With HISS, we obtain for a vacant N site near the interface of Si₃N₄ on both polar faces of GaN (N-face (000-1) GaN/a-Si₃N₄ interface 2, site 5.3 Å into the Si₃N₄, bonded to 3 Si) (remark: one site in one model; a metastable level in HSE06; includes a wider rearrangement of the stack; not converged with the cell's size; the same calculation in HSE06 missed its lab check) a transition level above valence band of GaN (+3/+2) of 2.35 eV.
Calculations on V_O defect in the interface region of Al₂O₃ on GaN(0001) (N-face (000-1) GaN/a-Al₂O₃ interface 2, site 1.7 Å into the Al₂O₃, bonded to 3 Al) with TASK (remark: one site in one model; a metastable level in HSE06; the defect moves or rebonds away from this site; the same calculation in HSE06 missed its lab check) yield a transition level above valence band of GaN (+1/0) of 1.04 eV.